[hybrid DFT (HSE06)] wurtzite aluminium nitride, C_{N}-Li_{Al} pair, charge -2, spin 1/2, about C3v symmetry, nucleus: Li with 3 N at 1.99 to 2.00 Å and 1 C at 2.21 Å, part of the defect, 2.21 Å from the atom with the most spin: ⁷Li principal hyperfine coupling constant of smallest magnitude = 9.65 MHz, ⁷Li principal hyperfine coupling constant of intermediate magnitude = 9.65 MHz, ⁷Li A-tensor eigenvalue with the largest absolute value = 22.5 MHz
[hybrid DFT (HSE06)] wurtzite gallium mononitride, Li_{Ga}-Li_{i} pair, charge +1, spin 1, about Cs symmetry, nucleus: Li with 4 N at 1.96 to 2.15 Å, 1 Li at 2.09 Å and 3 Ga at 2.48 to 2.51 Å, part of the defect, 2.0 Å from the atom with the most spin: ⁷Li principal hyperfine coupling constant of smallest magnitude = 4.40 MHz, ⁷Li principal hyperfine coupling constant of intermediate magnitude = 5.43 MHz, ⁷Li A-tensor eigenvalue with the largest absolute value = 11.2 MHz